At the r2SCAN + T-matrix and Boltzmann transport level, copper incorporated on the gallium sublattice in monoclinic gallium oxide (octahedral Ga site, neutral charge state with 2 unpaired electrons, defect concentration 1×10²⁰ cm⁻³) (remark: this method missed its lab check; leaves out scattering by the defect's spin or reorientation; the longest shear waves are probably too slow) shows an average phonon-defect scattering rate at 1 THz due to force-constant changes only of 0.066 ns⁻¹. According to PBEsol (partly with r2SCAN force constants) + T-matrix and Boltzmann transport, arsenic incorporated on the silicon sublattice in 4H-silicon carbide (4H polytype, quasicubic silicon site, +1 charge state, defect density 1 × 10²⁰ cm⁻³, without phonon-electron scattering) (remark: the same calculation in r2SCAN missed its lab check on dopants that give free carriers; the defect's scattering is probably a little low) has an average phonon-defect scattering rate at 2 THz due to force-constant changes only of 0.0034 ns⁻¹, an average phonon-defect scattering rate at 3 THz due to force-constant changes only of 0.022 ns⁻¹, an average phonon-defect scattering rate at 4 THz due to force-constant changes only of 0.075 ns⁻¹, an average phonon-defect scattering rate at 6 THz due to force-constant changes only of 0.42 ns⁻¹, an average phonon-defect scattering rate at 8 THz due to force-constant changes only of 2.8 ns⁻¹ and an average phonon-defect scattering rate at 12 THz due to force-constant changes only of 3.7 ns⁻¹. According to HSE06 (partly with r2SCAN force constants) + T-matrix and Boltzmann transport, hydrogen at an interstitial site in monoclinic zirconia [P2_1/c, monoclinic] (charge +1, defect conc. 1E20 cm-3, w/o free-carrier scattering) (remark: the same calculation in r2SCAN missed its lab check on dopants that give free carriers; the defect's scattering is probably a little low; the host's anharmonic force constants fit less well than usual) has an average phonon-defect scattering rate at 1.5 THz due to force-constant changes only of 0.24 ns⁻¹, an average phonon-defect scattering rate at 2 THz due to force-constant changes only of 0.79 ns⁻¹, an average phonon-defect scattering rate at 3 THz due to force-constant changes only of 5.8 ns⁻¹, an average phonon-defect scattering rate at 4 THz due to force-constant changes only of 18 ns⁻¹, an average phonon-defect scattering rate at 6 THz due to force-constant changes only of 36 ns⁻¹ and an average phonon-defect scattering rate at 8 THz due to force-constant changes only of 44 ns⁻¹. At the HSE06 (partly with r2SCAN force constants) + T-matrix and Boltzmann transport level, gallium incorporated on the indium sublattice in bixbyite indium oxide [Ia-3, cubic] (In site with S6 symmetry, neutral charge state, defect concentration 1 × 10²⁰ cm⁻³) (remark: the same calculation in r2SCAN missed its lab check) shows an average phonon-defect scattering rate at 0.5 THz due to force-constant changes only of 0.0020 ns⁻¹, an average phonon-defect scattering rate at 1 THz due to force-constant changes only of 0.033 ns⁻¹, an average phonon-defect scattering rate at 1.5 THz due to force-constant changes only of 0.19 ns⁻¹, an average phonon-defect scattering rate at 2 THz due to force-constant changes only of 0.71 ns⁻¹, an average phonon-defect scattering rate at 3 THz due to force-constant changes only of 6.8 ns⁻¹ and an average phonon-defect scattering rate at 4 THz due to force-constant changes only of 12 ns⁻¹. According to HSE06 (partly with r2SCAN force constants) + T-matrix and Boltzmann transport, lanthanum incorporated on the gallium sublattice in zincblende gallium arsenide (neutral, La relaxed off-center, defect concentration 1 × 10²⁰ cm⁻³) (remark: the same calculation in r2SCAN missed its lab check; from a small supercell, whose images affect the defect strongly; rough, as an atom is too loosely held to be harmonic) has an average phonon-defect scattering rate at 0.5 THz due to force-constant changes only of 0.33 ns⁻¹, an average phonon-defect scattering rate at 1 THz due to force-constant changes only of 84 ns⁻¹, an average phonon-defect scattering rate at 1.5 THz due to force-constant changes only of 35 ns⁻¹, an average phonon-defect scattering rate at 2 THz due to force-constant changes only of 98 ns⁻¹, an average phonon-defect scattering rate at 3 THz due to force-constant changes only of 70 ns⁻¹ and an average phonon-defect scattering rate at 4 THz due to force-constant changes only of 30 ns⁻¹. According to HSE06 (partly with r2SCAN force constants) + T-matrix and Boltzmann transport, cadmium incorporated on the zinc sublattice in zincblende zinc telluride (1 × 10²⁰ neutral defects per cubic centimeter) (remark: the same calculation in r2SCAN missed its lab check; a lower structure may have been missed; this charge state may not be the stable one) has an average phonon-defect scattering rate at 0.5 THz due to force-constant changes only of 0.013 ns⁻¹, an average phonon-defect scattering rate at 1 THz due to force-constant changes only of 0.55 ns⁻¹, an average phonon-defect scattering rate at 1.5 THz due to force-constant changes only of 17 ns⁻¹ and an average phonon-defect scattering rate at 2 THz due to force-constant changes only of 8.5 ns⁻¹. According to r2SCAN + T-matrix and Boltzmann transport, iron incorporated on the boron sublattice in c-boron arsenide (charge-neutral paramagnetic centers with 1 unpaired electron, N_def = 1×10^20 cm^-3) (remark: this method missed its lab check; leaves out scattering by the defect's spin or reorientation; rough, as its spin state depends on the k-points) has an average phonon-defect scattering rate at 1.5 THz due to force-constant changes only of 130 ns⁻¹, an average phonon-defect scattering rate at 2 THz due to force-constant changes only of 620 ns⁻¹, an average phonon-defect scattering rate at 3 THz due to force-constant changes only of 76 ns⁻¹, an average phonon-defect scattering rate at 4 THz due to force-constant changes only of 73 ns⁻¹, an average phonon-defect scattering rate at 6 THz due to force-constant changes only of 75 ns⁻¹ and an average phonon-defect scattering rate at 8 THz due to force-constant changes only of 59 ns⁻¹. According to PBEsol (partly with r2SCAN force constants) + T-matrix and Boltzmann transport, phosphorus incorporated on the beryllium sublattice in wurtzite beryllium oxide (charge +3, defect conc. 1E20 cm-3, w/o free-carrier scattering) (remark: the same calculation in r2SCAN missed its lab check on dopants that give free carriers; the defect's scattering is probably a little low; from a small supercell, whose images affect the defect strongly; the force constants are rough) has an average phonon-defect scattering rate at 3 THz due to force-constant changes only of 0.62 ns⁻¹, an average phonon-defect scattering rate at 4 THz due to force-constant changes only of 2.1 ns⁻¹, an average phonon-defect scattering rate at 6 THz due to force-constant changes only of 14 ns⁻¹, an average phonon-defect scattering rate at 8 THz due to force-constant changes only of 95 ns⁻¹, an average phonon-defect scattering rate at 12 THz due to force-constant changes only of 190 ns⁻¹ and an average phonon-defect scattering rate at 16 THz due to force-constant changes only of 210 ns⁻¹. According to HSE06 (partly with r2SCAN force constants) + T-matrix and Boltzmann transport, cerium incorporated on the aluminum sublattice in alpha-alumina [R-3c, rhombohedral] (charge +1, defect conc. 1E20 cm-3, w/o free-carrier scattering) (remark: the same calculation in r2SCAN missed its lab check on dopants that give free carriers; the defect's scattering is probably a little low) has an average phonon-defect scattering rate at 2 THz due to force-constant changes only of 0.94 ns⁻¹, an average phonon-defect scattering rate at 3 THz due to force-constant changes only of 5.6 ns⁻¹, an average phonon-defect scattering rate at 4 THz due to force-constant changes only of 26 ns⁻¹, an average phonon-defect scattering rate at 6 THz due to force-constant changes only of 180 ns⁻¹, an average phonon-defect scattering rate at 8 THz due to force-constant changes only of 170 ns⁻¹ and an average phonon-defect scattering rate at 12 THz due to force-constant changes only of 180 ns⁻¹. According to HSE06 (partly with r2SCAN force constants) + T-matrix and Boltzmann transport, Pd on C's site in C [Fd-3m] (charge +1, 1 unpaired electron, no free-carrier scattering, 1e20 defects/cm³) (remark: the same calculation in r2SCAN missed its lab check on dopants that give free carriers; leaves out scattering by the defect's spin or reorientation; rough, as its spin state depends on the k-points) has an average phonon-defect scattering rate at 4 THz due to force-constant changes only of 3.5 ns⁻¹, an average phonon-defect scattering rate at 6 THz due to force-constant changes only of 37 ns⁻¹, an average phonon-defect scattering rate at 8 THz due to force-constant changes only of 420 ns⁻¹, an average phonon-defect scattering rate at 12 THz due to force-constant changes only of 170 ns⁻¹, an average phonon-defect scattering rate at 16 THz due to force-constant changes only of 130 ns⁻¹ and an average phonon-defect scattering rate at 24 THz due to force-constant changes only of 110 ns⁻¹. At the HSE06 (partly with r2SCAN force constants) + T-matrix and Boltzmann transport level, magnesium incorporated on the indium sublattice in wurtzite indium nitride (charge -1, defect conc. 1E20 cm-3, w/o free-carrier scattering) (remark: the same calculation in r2SCAN missed its lab check on dopants that give free carriers; the defect's scattering is probably a little low) shows an average phonon-defect scattering rate at 0.5 THz due to force-constant changes only of 0.0018 ns⁻¹, an average phonon-defect scattering rate at 1 THz due to force-constant changes only of 0.035 ns⁻¹, an average phonon-defect scattering rate at 1.5 THz due to force-constant changes only of 0.20 ns⁻¹, an average phonon-defect scattering rate at 2 THz due to force-constant changes only of 0.70 ns⁻¹, an average phonon-defect scattering rate at 3 THz due to force-constant changes only of 10 ns⁻¹ and an average phonon-defect scattering rate at 4 THz due to force-constant changes only of 7.4 ns⁻¹. According to HSE06 (partly with r2SCAN force constants) + T-matrix and Boltzmann transport, phosphorus at a substitutional site in diamond-cubic germanium (charge +1, defect conc. 1E20 cm-3, w/o free-carrier scattering) (remark: the same calculation in r2SCAN missed its lab check on dopants that give free carriers) has an average phonon-defect scattering rate at 0.5 THz due to force-constant changes only of 0.00074 ns⁻¹, an average phonon-defect scattering rate at 1 THz due to force-constant changes only of 0.015 ns⁻¹, an average phonon-defect scattering rate at 1.5 THz due to force-constant changes only of 0.12 ns⁻¹, an average phonon-defect scattering rate at 2 THz due to force-constant changes only of 2.3 ns⁻¹, an average phonon-defect scattering rate at 3 THz due to force-constant changes only of 10 ns⁻¹ and an average phonon-defect scattering rate at 4 THz due to force-constant changes only of 7.1 ns⁻¹. At the HSE06 (partly with r2SCAN force constants) + T-matrix and Boltzmann transport level, titanium at a substitutional site in diamond cubic silicon [Fd-3m, cubic] (1 × 10²⁰ neutral defects per cubic centimeter) (remark: the same calculation in r2SCAN missed its lab check; from a small supercell, whose images affect the defect strongly) shows an average phonon-defect scattering rate at 1 THz due to force-constant changes only of 0.35 ns⁻¹, an average phonon-defect scattering rate at 1.5 THz due to force-constant changes only of 2.0 ns⁻¹, an average phonon-defect scattering rate at 2 THz due to force-constant changes only of 8.3 ns⁻¹, an average phonon-defect scattering rate at 3 THz due to force-constant changes only of 210 ns⁻¹, an average phonon-defect scattering rate at 4 THz due to force-constant changes only of 220 ns⁻¹ and an average phonon-defect scattering rate at 6 THz due to force-constant changes only of 120 ns⁻¹. According to PBEsol (partly with r2SCAN force constants) + T-matrix and Boltzmann transport, boron incorporated on the germanium sublattice in zincblende Ge0.5Si0.5 (modeled as ordered, q = -1 defects at 1E20/cm³, no phonon scattering by electrons or holes) (remark: the same calculation in r2SCAN missed its lab check on dopants that give free carriers; the real, disordered material conducts heat much less well) has an average phonon-defect scattering rate at 0.5 THz due to force-constant changes only of 0.0016 ns⁻¹, an average phonon-defect scattering rate at 1 THz due to force-constant changes only of 0.031 ns⁻¹, an average phonon-defect scattering rate at 1.5 THz due to force-constant changes only of 0.23 ns⁻¹, an average phonon-defect scattering rate at 2 THz due to force-constant changes only of 1.8 ns⁻¹, an average phonon-defect scattering rate at 3 THz due to force-constant changes only of 46 ns⁻¹ and an average phonon-defect scattering rate at 4 THz due to force-constant changes only of 53 ns⁻¹. According to HSE06 (partly with r2SCAN force constants) + T-matrix and Boltzmann transport, scandium incorporated on the hafnium sublattice in monoclinic hafnium oxide (charge -1, defect conc. 1E20 cm-3, w/o free-carrier scattering) (remark: the same calculation in r2SCAN missed its lab check on dopants that give free carriers; the defect's scattering is probably a little low; the host's anharmonic force constants fit less well than usual) has an average phonon-defect scattering rate at 1.5 THz due to force-constant changes only of 0.31 ns⁻¹, an average phonon-defect scattering rate at 2 THz due to force-constant changes only of 1.2 ns⁻¹, an average phonon-defect scattering rate at 3 THz due to force-constant changes only of 11 ns⁻¹, an average phonon-defect scattering rate at 4 THz due to force-constant changes only of 20 ns⁻¹, an average phonon-defect scattering rate at 6 THz due to force-constant changes only of 30 ns⁻¹ and an average phonon-defect scattering rate at 8 THz due to force-constant changes only of 20 ns⁻¹. According to HSE06 (partly with r2SCAN force constants) + T-matrix and Boltzmann transport, calcium incorporated on the aluminum sublattice in wurtzite aluminum nitride [P6_3mc, hexagonal] (charge -1, defect conc. 1E20 cm-3, w/o free-carrier scattering) (remark: the same calculation in r2SCAN missed its lab check on dopants that give free carriers; the defect's scattering is probably a little low) has an average phonon-defect scattering rate at 2 THz due to force-constant changes only of 0.72 ns⁻¹, an average phonon-defect scattering rate at 3 THz due to force-constant changes only of 4.8 ns⁻¹, an average phonon-defect scattering rate at 4 THz due to force-constant changes only of 29 ns⁻¹, an average phonon-defect scattering rate at 6 THz due to force-constant changes only of 200 ns⁻¹, an average phonon-defect scattering rate at 8 THz due to force-constant changes only of 89 ns⁻¹ and an average phonon-defect scattering rate at 12 THz due to force-constant changes only of 39 ns⁻¹. According to r2SCAN + T-matrix and Boltzmann transport, scandium incorporated on the zinc sublattice in wurtzite zinc oxide (charge +1, defect conc. 1E20 cm-3, w/o free-carrier scattering) (remark: this method missed its lab check on dopants that give free carriers; the defect's scattering is probably a little low; the longest shear waves are probably too slow) has an average phonon-defect scattering rate at 0.5 THz due to force-constant changes only of 0.064 ns⁻¹ and an average phonon-defect scattering rate at 1 THz due to force-constant changes only of 0.61 ns⁻¹. According to PBEsol (partly with r2SCAN force constants) + T-matrix and Boltzmann transport, Ta on Zn's site in ZnInGaO4 [R3m] (ordered model, charge +3, no free-carrier scattering, 1e20 defects/cm³) (remark: the same calculation in r2SCAN missed its lab check on dopants that give free carriers; the defect's scattering is probably a little low; the real, disordered material conducts heat much less well) has an average phonon-defect scattering rate at 0.5 THz due to force-constant changes only of 0.084 ns⁻¹, an average phonon-defect scattering rate at 1 THz due to force-constant changes only of 1.5 ns⁻¹, an average phonon-defect scattering rate at 1.5 THz due to force-constant changes only of 12 ns⁻¹, an average phonon-defect scattering rate at 2 THz due to force-constant changes only of 170 ns⁻¹, an average phonon-defect scattering rate at 3 THz due to force-constant changes only of 50 ns⁻¹ and an average phonon-defect scattering rate at 4 THz due to force-constant changes only of 90 ns⁻¹. According to PBEsol (partly with r2SCAN force constants) + T-matrix and Boltzmann transport, beryllium incorporated on the boron sublattice in boron nitride [F-43m, cubic] (charge -1, defect conc. 1E20 cm-3, w/o free-carrier scattering) (remark: the same calculation in r2SCAN missed its lab check on dopants that give free carriers; the defect's scattering is probably a little low) has an average phonon-defect scattering rate at 3 THz due to force-constant changes only of 0.014 ns⁻¹, an average phonon-defect scattering rate at 4 THz due to force-constant changes only of 0.046 ns⁻¹, an average phonon-defect scattering rate at 6 THz due to force-constant changes only of 0.25 ns⁻¹, an average phonon-defect scattering rate at 8 THz due to force-constant changes only of 0.91 ns⁻¹, an average phonon-defect scattering rate at 12 THz due to force-constant changes only of 8.2 ns⁻¹ and an average phonon-defect scattering rate at 16 THz due to force-constant changes only of 38 ns⁻¹. At the HSE06 (partly with r2SCAN force constants) + T-matrix and Boltzmann transport level, arsenic incorporated on the magnesium sublattice in magnesium oxide [Fm-3m, cubic] (charge +1, defect conc. 1E20 cm-3, w/o free-carrier scattering) (remark: the same calculation in r2SCAN missed its lab check on dopants that give free carriers; the defect's scattering is probably a little low) shows an average phonon-defect scattering rate at 2 THz due to force-constant changes only of 0.034 ns⁻¹, an average phonon-defect scattering rate at 3 THz due to force-constant changes only of 0.39 ns⁻¹, an average phonon-defect scattering rate at 4 THz due to force-constant changes only of 4.2 ns⁻¹, an average phonon-defect scattering rate at 6 THz due to force-constant changes only of 130 ns⁻¹, an average phonon-defect scattering rate at 8 THz due to force-constant changes only of 59 ns⁻¹ and an average phonon-defect scattering rate at 12 THz due to force-constant changes only of 140 ns⁻¹. At the r2SCAN + T-matrix and Boltzmann transport level, zinc incorporated on the silicon sublattice in beta-silicon nitride (charge -2, defect conc. 1E20 cm-3, w/o free-carrier scattering) (remark: this method missed its lab check on dopants that give free carriers; the defect's scattering is probably a little low; this method makes the pure crystal's conductivity far too high) shows an average phonon-defect scattering rate at 2 THz due to force-constant changes only of 0.63 ns⁻¹, an average phonon-defect scattering rate at 3 THz due to force-constant changes only of 9.1 ns⁻¹, an average phonon-defect scattering rate at 4 THz due to force-constant changes only of 15 ns⁻¹, an average phonon-defect scattering rate at 6 THz due to force-constant changes only of 150 ns⁻¹, an average phonon-defect scattering rate at 8 THz due to force-constant changes only of 170 ns⁻¹ and an average phonon-defect scattering rate at 12 THz due to force-constant changes only of 130 ns⁻¹. According to HSE06 (partly with r2SCAN force constants) + T-matrix and Boltzmann transport, antimony incorporated on the boron sublattice in zincblende boron phosphide [F-43m, cubic] (1 × 10²⁰ neutral defects per cubic centimeter) (remark: the same calculation in r2SCAN missed its lab check; rough, as its electronic state depends on the k-points) has an average phonon-defect scattering rate at 1.5 THz due to force-constant changes only of 0.26 ns⁻¹, an average phonon-defect scattering rate at 2 THz due to force-constant changes only of 0.95 ns⁻¹, an average phonon-defect scattering rate at 3 THz due to force-constant changes only of 15 ns⁻¹, an average phonon-defect scattering rate at 4 THz due to force-constant changes only of 170 ns⁻¹, an average phonon-defect scattering rate at 6 THz due to force-constant changes only of 64 ns⁻¹ and an average phonon-defect scattering rate at 8 THz due to force-constant changes only of 120 ns⁻¹. At the PBEsol (partly with r2SCAN force constants) + T-matrix and Boltzmann transport level, oxygen incorporated on the antimony sublattice in zincblende aluminum antimonide (charge state -1, off-center O, free-carrier scattering neglected, defect concentration 1×10²⁰ cm⁻³) (remark: the same calculation in r2SCAN missed its lab check on dopants that give free carriers; the defect's scattering is probably a little low) shows an average phonon-defect scattering rate at 0.5 THz due to force-constant changes only of 0.74 ns⁻¹, an average phonon-defect scattering rate at 1 THz due to force-constant changes only of 30 ns⁻¹, an average phonon-defect scattering rate at 1.5 THz due to force-constant changes only of 74 ns⁻¹, an average phonon-defect scattering rate at 2 THz due to force-constant changes only of 110 ns⁻¹ and an average phonon-defect scattering rate at 3 THz due to force-constant changes only of 140 ns⁻¹. According to PBEsol (partly with r2SCAN force constants) + T-matrix and Boltzmann transport, Li on Al's site in zinc-blende AlAs [F-43m] (charge -2, no free-carrier scattering, 1e20 defects/cm³) (remark: the same calculation in r2SCAN missed its lab check on dopants that give free carriers; the defect's scattering is probably a little low; the change in the bonds probably reaches beyond the atoms calculated) has an average phonon-defect scattering rate at 0.5 THz due to force-constant changes only of 0.038 ns⁻¹, an average phonon-defect scattering rate at 1 THz due to force-constant changes only of 0.77 ns⁻¹, an average phonon-defect scattering rate at 1.5 THz due to force-constant changes only of 8.5 ns⁻¹, an average phonon-defect scattering rate at 2 THz due to force-constant changes only of 120 ns⁻¹, an average phonon-defect scattering rate at 3 THz due to force-constant changes only of 63 ns⁻¹ and an average phonon-defect scattering rate at 4 THz due to force-constant changes only of 71 ns⁻¹.